Simulation summary

[DFT-LDA] MgZnAl4O8 (space group F-43m): speed of sound (shear waves, polycrystal) = 5.044 km s⁻¹, Debye temperature from elastic constants = 799.0 K
[HSE06@PBE] (10-10)-oriented wurtzite MgTe surface, thickness t = 4.0 Å: calculated min. direct gap = 3.599 eV; vs measured: bulk MgTe (β, wurtzite, P63mc): band gap = 3.49 eV (direct)
[HSE06 hybrid DFT] Hf3S5Se, sheet: electron affinity (EA) = 4.77 eV
[PET-OMat-S+D3(BJ) (machine-learned potential)] TiCl4 (titanium chloride) (space group P2/c, no. 13): polycrystalline shear modulus in the Voigt-Reuss-Hill approximation = 7.12 GPa, aggregate Young's modulus Y (VRH) = 18.05 GPa
[HSE06@PBE] InAs (indium arsenide), (110)-oriented film, thickness: approx. 9 Å: calculated min. direct gap = 1.271 eV
[PET-OMat-S+D3(BJ) (machine-learned potential)] BiSb5Se3Te6 (space group Cm, no. 8): polycrystalline shear modulus in the Voigt-Reuss-Hill approximation = 15.82 GPa, aggregate Young's modulus Y (VRH) = 39.64 GPa, Poisson's ratio (Voigt–Reuss–Hill average) = 0.253
[DFT (PBEsol)] RuCo5 (space group C2/m), (100) surface, 12.2 Å film: work function = 5.12 eV
[DFT (PBEsol)] ordered Hf0.5Zr0.5SiO4 (space group I-4m2, no. 119), indium dopant on a silicon site (site 2 of 2), on 1 of 6 sublattice sites: lattice parameter a = 6.631 Å, cell length c = 6.175 Å, average nearest-neighbor distance at the 4-coordinate dopant site = 1.945 Å, relative change in volume per atom = 3.888 %